* Si3Ge (P-4m2) with Al on 3.12% of the Ge sites (3.8×10²⁰ cm⁻³), ordered alloy, periodic array of neutral dopants, at the undoped r2SCAN lattice, no spin-orbit coupling: LAK on r²SCAN geometries (remark: not checked against measurements) hole Fermi energy measured down from the top of the valence band 0.175 eV, Fermi level position below the conduction band minimum 1.066 eV
* SiGe:Al (F-43m, [Al] = 1.5×10²¹ cm⁻³, 6.25% of the Ge sublattice), ordered alloy, periodic array of neutral dopants, at the undoped r2SCAN lattice, no spin-orbit coupling: LAK on r²SCAN geometries (remark: not checked against measurements) Fermi level depth below the valence band maximum (undoped host, rigid-band approximation, same hole concentration) 0.442 eV, N(E$_{F}$) of the undoped host with rigid bands at the same hole concentration 5.6e+21 per eV per cm³
* 2H-WS$_{2}$:Ta (P63/mmc, [Ta] = 5.7×10²⁰ cm⁻³, 3.12% of W sites), bulk layered crystal, periodic array of neutral dopants, at the undoped r2SCAN+rVV10 lattice, no spin-orbit coupling: HSE06 on r²SCAN+rVV10 geometries (remark: not checked against measurements) depth of the Fermi level below the VBM (pristine host, same hole density, compensating jellium) 0.395 eV
* heavily Al-doped 4H-SiC (P6_3mc) with 6.25% substitution on the Si sublattice (3.0×10²¹ cm⁻³), periodic array of neutral dopants, site beside 4 C (hexagonal), at the undoped r2SCAN lattice, site symmetry 3m, no spin-orbit coupling: DFT (r2SCAN) (remark: not checked against measurements; another form is close in energy, and other methods may prefer it; the Fermi level is uncertain) hole Fermi energy measured down from the top of the valence band 0.267 eV, Fermi level position below the conduction band minimum 2.792 eV
* F-43m SiGe host with aluminum incorporated at 3.7% of the silicon lattice positions (8.7×10²⁰ cm⁻³), ordered alloy, periodic array of neutral dopants, at the undoped r2SCAN lattice, no spin-orbit coupling: HSE06 on r²SCAN geometries (remark: not checked against measurements) depth of the Fermi level below the VBM (pristine host, same hole density, compensating jellium) 0.334 eV
* InP (F-43m) with Be on 3.12% of the In sites (6.1×10²⁰ cm⁻³), periodic array of neutral dopants, at the undoped r2SCAN+rVV10 lattice, no spin-orbit coupling: HSE06 on r²SCAN geometries (remark: not checked against measurements) Fermi level depth below the valence band maximum (undoped host, rigid-band approximation, same hole concentration) 0.182 eV, N(E$_{F}$) of the undoped host with rigid bands at the same hole concentration 5.1e+21 per eV per cm³
* F-43m InP host with magnesium incorporated at 3.12% of the indium lattice positions (6.1×10²⁰ cm⁻³), periodic array of neutral dopants, at the undoped r2SCAN+rVV10 lattice, no spin-orbit coupling: TASK on r²SCAN geometries (remark: not checked against measurements) depth of the Fermi level below the VBM (pristine host, same hole density, compensating jellium) 0.182 eV
* InP (F-43m) with Be on 6.25% of the In sites (1.2×10²¹ cm⁻³), periodic array of neutral dopants, at the undoped r2SCAN+rVV10 lattice, no spin-orbit coupling: HSE06 on r²SCAN geometries (remark: not checked against measurements) depth of the Fermi level below the VBM (pristine host, same hole density, compensating jellium) 0.289 eV